DFT results

sixth transition state in the aqueous cleavage of the Si-O bond of SiF3-OAl(OH)3⁻ (a cluster model of a silicate of Al) by water, 3 further explicit waters, in pure water, associative path; at this point: Si-O breaks
functional: B3LYP-D4/C-PCM
silicon–oxygen separation along the bond to the leaving group: 2.602 Å
imaginary frequency (absolute value): 81 cm⁻¹

Bi atom inserted into amorphous Hf₄₁Si₁₁N₄₈, relaxed from the largest voids, site-averaged
functional: DFT (r2SCAN)
remark: not checked against measurements; a learned potential made the glass
insertion energy relative to bulk Bi: 1.98 eV

tetragonal strontium titanium trioxide, Ir atom occupying a Ti lattice site (Ir_{Ti}), charge +1, spin 1, about C1 symmetry, nucleus: Ti with 6 O at 1.86 to 2.11 Å, 3.99 Å from the atom with the most spin, mean of 2 alike
functional: DD-PBE0 on HSE06 geometries
remark: some of the distortion may be the host's own
spin density integrated over the atom's Voronoi cell: -0.001 electrons

Pb (Fm-3m), cleavage on the (111) plane, cut between atomic planes 2.88 Å apart
functional: DFT (r2SCAN)
bonds cut per unit area of the cleavage plane: 27.8 per nm²
elastic stiffness C′_33 (x′_3 along the plane normal): 67 GPa